Q: What does rev-vdW-DF2//r²SCAN+rVV10 give for the etch step (*Ge)SiCl3 + Cl(g) → *Ge• + SiCl4(g) (Cl• breaking the last Si-Ge back bond, from the Si side) on H-terminated Ge(111) with one H per top-layer Ge atom (surface area of 1.25 nm² per cell) (remark: r2SCAN+rVV10 missed its lab check on barriers; its electronic state is in doubt; no saddle was found; semilocal DFT tends to lower or remove radicals' barriers)?
A: The E_a,overall (largest rise from any state to a later one, incl. desorption) is 0.26 eV.

Task: estimate the RPBE on rescaled rev-vdW-DF2 geometries result for migration of the F atom deeper into NiAl at its Al-terminated (100) surface (1.5 F/nm², most stable surface site → most stable subsurface site within the top 2.15 Å) (remark: not checked against measurements).
Answer: energy barrier for the entire pathway, neglecting zero-point vibrational energy 4.70 eV

Task: estimate the r²SCAN+rVV10 on rescaled rev-vdW-DF2 geometries result for outward diffusion of C at the N-terminated ε-TaN(10-11) surface (1.2 C atoms/nm², from its most stable site up to 2.15 Å deep to that on the surface) (remark: not checked against measurements; a host atom moved far off its site; metastable, as a structure with a displaced host atom lies lower).
Answer: energy barrier for the entire pathway, neglecting zero-point vibrational energy 1.30 eV

Task: estimate the RPBE on rescaled rev-vdW-DF2 geometries result for O migration toward the interior of NiSi at its Ni/Si-terminated (010) facet (axis order b < a < c, 1.7 nm⁻² of O, most stable site (depth ≤ 2.15 Å) to most stable site (depth 2.15–4.3 Å)) (remark: not checked against measurements; the saddle leads to a state with a displaced host atom).
Answer: energy barrier for the entire pathway, neglecting zero-point vibrational energy 0.60 eV

Q: What does r²SCAN+rVV10 on rescaled rev-vdW-DF2 geometries give for outward H diffusion at W(100) (1.2 H atoms/nm², from the lowest-energy site at a depth of 2.15–4.3 Å to the lowest-energy site within 2.15 Å below the surface) (remark: the same calculation in rev-vdW-DF2 missed its lab check)?
A: The energy barrier for the entire pathway, neglecting zero-point vibrational energy is 0.37 eV.

Task: estimate the rev-vdW-DF2 result for nitrogen in-diffusion at Rh(100) (10.4 N/nm² (6/cell), weakest-bound adatom, surface → subsurface (≤ 2.15 Å deep), most stable site of each, rest on the surface) (remark: not checked against measurements; metastable, as a structure with two adatoms bonded lies lower; a lower route may have been missed).
Answer: energy barrier for the entire pathway, neglecting zero-point vibrational energy 0.66 eV, zero-point energy (ZPE) contribution to the activation barrier -0.01 eV and pre-exponential factor at 300 °C 7.1e+12 s⁻¹

Q: What does RPBE//r²SCAN+rVV10 give for the etch step (*O)3Si(CH3) + HF(g) + H2O(g) → (*O)2SiF(CH3) + *OH + H2O(g) (HF breaking the Si-O back bond, with H2O as the proton's relay) on α-cristobalite SiO2(101) with 4.9 Si-CH3 per nm² (simulation cell of 1.63 nm²) (remark: r2SCAN+rVV10 missed its lab check on barriers; a better way to the gas may need less)?
A: The effective activation energy E_a,eff (largest rise from any state to any subsequent state, desorption included) is 1.53 eV.

Q: What does r²SCAN+rVV10 on rescaled rev-vdW-DF2 geometries give for hydrogen in-diffusion at Mo(111) (15.5 H/nm² adlayer (8/cell), weakest-bound atom, subsurface ≤ 2.15 Å deep → 2.15–4.3 Å deep, most stable site of each range, rest on the surface) (remark: not checked against measurements; the saddle leads to a state with another adatom moved)?
A: The energy barrier for the entire pathway, neglecting zero-point vibrational energy is 0.33 eV.

Q: What does RPBE//r²SCAN+rVV10 give for the reaction SiH3* + H* → SiH4(g) (recombinative desorption) at an adatom and the nearest rest atom (N-SiH3 and In-H) on otherwise hydrogen-terminated InN(0001) 2×2 surface with nitrogen adatoms (A = 1.30 nm² per surface cell) (remark: r2SCAN+rVV10 missed its lab check on barriers; a structure isn't fully relaxed; the reference surface relaxed to a lower form)?
A: The E_a,overall incl. desorption (largest energy increase from any state to a later one) is 2.47 eV.

Task: estimate the ωB97M-V//r²SCAN+rVV10 result for the ligand transfer F* + Sn(acac)2 → acac* + SnF(acac), which hands acac to a top Al atom (originally bonded to 5 F) on amorphous AlF3 model (surface area of 1.39 nm² per cell) (remark: r2SCAN+rVV10 missed its lab check on barriers; a higher saddle may lie on the way; a lower path may exist; a more strongly bound state lies off this path; one site of one small amorphous model; the barrier may be largely the molecule's release from another site; the saddle may be that of another motion).
Answer: E_a,overall (largest rise from any state to a later one, incl. desorption) 2.27 eV

Task: estimate the RPBE on rescaled rev-vdW-DF2 geometries result for phosphorus in-diffusion at Pt(111) (2.1 P/nm², most stable surface site → most stable subsurface site within the top 2.15 Å) (remark: not checked against measurements; the highest saddle may be that of a move along the surface).
Answer: energy barrier for the entire pathway, neglecting zero-point vibrational energy 1.29 eV

Q: What does r²SCAN+rVV10 give for the reaction Si-N-H* + Ti(NMe2)4 → Si-N-Ti(NMe2)3* + HNMe2 (next cycle's ligand exchange; following N-H* + SiCl4 → N-SiCl3* + HCl and then N-SiCl3* + NH3 → N-SiCl2(NH2)* + HCl and then N-SiCl2(NH2)* + NH3 → N-SiCl(NH2)2* + HCl and then N-SiCl(NH2)2* + NH3 → N-Si(NH2)3* + HCl; the grafted Si is bonded to one NH of the surface) on β-Si3N4(0001) functionalized with 6.0 NH2 and 6.0 NH per square nanometer (in-plane supercell area of 1.50 nm²) (remark: this method missed its lab check on barriers; includes a rearrangement after desorption)?
A: The overall ΔE‡ including the desorption step (greatest rise from any state to any that follows it) is 0.65 eV.